When GaAlSc2O6 [R3] is calculated with LDA (remark: doubtful: it includes the strain energy of another functional's geometry), the ΔE_mix vs. R32 ScAlO3 and R32 ScGaO3 is -2.947 meV per atom.